Q: What does r2SCAN give for V₂Pd₈Sb (C2/m)?
A: The largest spin moment within a sphere is 1.72 μB.

Q: What does r2SCAN give for dichromium boride (Pnma)?
A: The largest spin moment within a sphere is 1.07 μB.

Q: What does r2SCAN give for SrZnMnSe₃ (Cmcm)?
A: The largest spin moment within a sphere is 4.48 μB and the best other order less best altermagnet is -0.2 meV per magnetic atom.

Q: What does r2SCAN+U give for Na₂Cu₂B₁₂O₂₁ (C2/c)?
A: The largest spin moment within a sphere is 0.74 μB and the best other order less best altermagnet is -11 meV per magnetic atom.